| Compound | Space group | Method | Remark | Energy of mixing from Au3Ag3In2 and Au3Bi3In2 in the Pmmm structure [meV/atom] |
|---|---|---|---|---|
| Au₃Ag₂BiIn₂ | No. 69 | r2SCAN meta-GGA | doubtful: it includes the strain energy of another functional's geometry | 35.16 |
| Au₆AgBi₅In₄ | No. 69 | r2SCAN meta-GGA | doubtful: it includes the strain energy of another functional's geometry | 30.92 |